First-principles data

When the 119Sn Mössbauer spectrum of CrNi9Sn2 [P4/mmm] is calculated with r²SCAN, the Sn IS vs. CaSnO3 or SnO2 is 1.38 mm/s, the electric quadrupole splitting at the tin nucleus is -0.06 mm/s, the V_zz at the Sn nucleus is 0.67 ×10²¹ V/m² and the Sn quadrupolar asymmetry parameter η_Q is 0.00.

We ran r²SCAN on Ta2IrSi2 [C2/m] and found that its Fermi-level density of states is 0.29 per eV per atom.

When Pd6Pt3Zn [P21/m] is calculated with r²SCAN, the 4d-projected local density of states at the Fermi level per eV per palladium atom is 1.31, the 5d-projected local density of states at the Fermi level per eV per platinum atom is 1.72 and the 3d-projected local density of states at the Fermi level per eV per zinc atom is 0.010.

When Bi3AlTe6 [Cmc21] is calculated with r2SCAN+rVV10, the enthalpy of formation is -0.23 eV/atom.

We ran r2SCAN+U on MgNiMnF6 [P-31c] and found that its hole effective mass in the ab plane is 10 m_0 and its m*_h,∥c is 4.3 m_0.

We ran r2SCAN+rVV10 on La2PdS3 [C2/c] and found that its La 5d electron count per atom (filled states) is 1.8, its La 4f electron count per atom (filled states) is 0.2, its VBM-referenced center of mass of the occupied La 4f partial DOS is -1.88 eV, its Pd 4d electron count per atom (filled states) is 9.2, its VBM-referenced center of mass of the occupied Pd 4d partial DOS is -1.73 eV and its S 3p electron count per atom (filled states) is 4.7.

When SrPd2Al3 [Cmcm] is calculated with r²SCAN, the second-order elastic constant C11 is 106 GPa, the second-order elastic constant C12 is 76.2 GPa, the second-order elastic constant C13 is 43.9 GPa, the second-order elastic constant C22 is 153 GPa, the second-order elastic constant C23 is 63.5 GPa and the second-order elastic constant C33 is 195 GPa.

When K3Na2InO4 [P21/c] is calculated with r2SCAN shifted to the HSE06 gap, the index of refraction for 589 nm light polarized perpendicular to the bc-plane is 1.73, the refractive index n along [010] at λ = 589 nm is 1.73 and the refractive index for 589 nm light polarised parallel to the c-axis is 1.74.